DFT results

adlayer of TaCp on Al-terminated Al3Ta(110), surface cell area 1.4 nm²
functional: rev-vdW-DF2
Φ at 4.3 adsorbates per nm²: 3.59 eV
mean Bader charge per adsorbate at 4.3 per nm²: -0.25 e

protolysis reaction TiBr4(g) + CH3CH(CH3)OH(g) → Ti(CH3CH(CH3)O)Br3(g) + HBr(g)
functional: r2SCAN-D4//ωB97X-D3(BJ)
remark: the same calculation in ωB97M-V missed its lab check on activation energies
ΔH‡(298 K) relative to separated reactants on the singlet surface: 1.3 kJ/mol

the gas-phase reaction MoO2Br2 + H2 → MoO2HBr + HBr
functional: ωB97M(2)//PBE0-D3(BJ)
remark: not checked against measurements
H_TS − ΣH(separated reactants) at 298 K, one step: 154.7 kJ/mol

amorphous SiO2 with 4.1 OH/nm², MoOF4 adsorbed on a full inhibitor layer of (dimethylamino)trimethylsilane (bound by SiMe3(NMe2) + H* → SiC3H9* + C2H7N; 2.8 per nm²), less one molecule per cell,, 1.45 nm² surface unit cell, gas-phase pressure of 10 Pa
functional: transition-state theory on ωB97M-V//r2SCAN+rVV10
remark: not checked against measurements; one patch of a glass that a learned potential made; the slab has a lower form; with estimated vibrations
log10 of the equilibrium site occupancy (fraction of sites) by the intact molecule at 400 °C, neglecting reactions: -7.0

MoCl5* → MoCl4* + Cl* on Mo(110) precovered with 5.3 H/nm², surface cell area 1.12 nm²
functional: harmonic transition-state theory on RPBE//rev-vdW-DF2
remark: may be too fast, as any rise to the separated fragments isn't counted; further bonds break past the saddle
log10 of the reactive uptake coefficient at 300 °C, excluding site blocking by the layer: 0.0

dissociation of adsorbed SiH3N(CH3)2 into adsorbed N(CH3)2 and SiH3 on the Si-terminated TaSi2(10-12) surface
functional: rev-vdW-DF2
remark: this method missed its lab check; the saddle has no imaginary mode on a rigid slab
intrinsic activation energy of the surface step, from the adsorbed reactant: 0.30 eV
saddle-point energy with respect to the gaseous reactant: -1.36 eV

Ru(0001) (clean surface), ordered monolayer of the alcohol C4H10O (R-OH → RO* + ½ H2, R = butyl)
functional: rev-vdW-DF2
remark: this kind of calculation missed its lab check
molecular areal density of lowest energy per molecule (candidates 3.97, 4.54 and 5.29): 3.97 molecules/nm²

gas-phase reaction Ge(OEt)4 + HF → GeF(OEt)3 + EtOH
functional: transition-state theory on ωB97M-V//PBE0-D3(BJ)
remark: not checked against measurements; the barrier from the reactants' complex may be much higher
common logarithm of the pseudo-unimolecular rate constant in s⁻¹ at 200 °C with the co-reactant at 100 Pa: 0.2
common logarithm of the pseudo-unimolecular rate constant in s⁻¹ at 300 °C with the co-reactant at 100 Pa: 0.7
common logarithm of the pseudo-unimolecular rate constant in s⁻¹ at 400 °C with the co-reactant at 100 Pa: 1.0